Computed values

Crystal; Space group; Case; Method; Remark; Result
W2MoGe2Si4(110); I4mm, No. 107; thickness t = 4.6 Å; DFT-HSE06; -; calculated electronic band gap 0.00 eV
Na3NbSe4(001); I-43m, No. 217; thickness t = 7.4 Å; DFT-HSE06; -; "average distance from each atom to its closest neighbor 2.618 Å; distance between the top and bottom atomic planes of the slab 7.672 Å; minimum nearest-neighbour distance 2.376 Å"
SnGe2; C2/m; -; r2SCAN+rVV10; -; N(E) within ~0.2 eV of E_F 0.020 states/eV per atom
VAu8(001); I4/mmm, No. 139; thickness t = 8.0 Å; DFT-PBEsol; not the ground state; magnetic moment per atom 0.34 Bohr magnetons per atom